DFT results

Compound & System & Method & Remark & Electric quadrupole coupling constant C_Q of the O-17 nucleus [MHz] & EFG tensor asymmetry \\
\hline
a-InGaZnO$_{4}$ (cooling rate 270 K/ps) & O atom (neighbours Zn at 1.90 Å (which has 5 O), Zn at 1.95 Å (4 O), Ga at 2.03 Å (6 O), In at 2.14 Å (6 O); 2.55 Å from the defect) at interstitial H (charge -1; as H on metal; nearest metals In at 1.8 Å, Zn at 2.0 Å, Zn at 2.5 Å, Ga at 3.2 Å and Zn at 3.2 Å) & r²SCAN & such values missed their lab check; a learned potential made the glass; usually not the lowest form at this charge; includes a lasting rearrangement of the glass & -2.76 & 0.38 \\